Formula & Symmetry & Case & Functional & Result \\
\hline
RbDyS2 & R-3m & interstitial H, in the growth that favours it most & r2SCAN+rVV10 with HSE06 band edges & formation energy with Fermi level in mid gap 1.69 eV \\
Mg$_{3}$HgSe$_{4}$ & P-43m & F substituting for Se (F$_{Se}$) & HSE06 & transition level above valence band (+1/-1) 1.98 eV; transition level below conduction band (+1/-1) 0.35 eV \\
hexavanadium tridecaoxide & Fmmm & (115) surface, top layer O (out of 5 O), then 4 O (out of 5 O) and V & r²SCAN & moment within spheres of topmost atoms (V) 0.07 μB \\
strontium stannate & Cmcm & La substituting for Sr (La$_{Sr}$) & r2SCAN with HSE06 band edges & transition level above valence band (+1/0) 4.09 eV; transition level below conduction band (+1/0) 0.03 eV \\